Simulation summary

CHCHO + O → CHCO + OH reaction with all species adsorbed on Mo(111) by r2SCAN+rVV10//rev-vdW-DF2 (remark: not checked against measurements) -> ΔE of reaction with adsorbates at infinite separation 0.03 eV
amorphous InGaZnO4 of low density (5.24 g/cm³), Zn atom (neighbours O at 1.97, 1.98 and 1.99 Å; nearest metal Ga at 2.89 Å; 1.79 Å from the defect) at an O vacancy holding one H (charge 0; as H on metal; the missing O was bonded to 1 Ga and 2 Zn; nearest metals Ga at 1.7 Å, Zn at 1.8 Å, Zn at 1.8 Å, In at 3.1 Å and Zn at 3.5 Å) by r2SCAN (remark: a learned potential made the glass; it may ionize in a larger cell; this form is never the stable one in HSE06) -> local s spin magnetization inside the PAW sphere 0.063 electrons, on-site p spin magnetisation within the PAW radius 0.046 electrons, d-projected spin population within the atomic PAW sphere 0.002 electrons